First-principles data

CH3CHOH adsorbed on Mo(110) precovered with 5.3 Br per nm², 1.12 nm² cell; rev-vdW-DF2 (remark: the layer rearranges into a higher form than its reference, and a lower one may exist); shortest interfacial C–Mo bond, adsorbate C to surface Mo 2.29 Å; shortest interfacial H–Mo bond, adsorbate H to surface Mo 1.96 Å; shortest interfacial O–Mo bond, adsorbate O to surface Mo 2.28 Å; length of the longest C-H bond within the adsorbed species 1.16 Å; d(C–C) in the adsorbate 1.52 Å; intramolecular C–O bond length of the adsorbed species 1.50 Å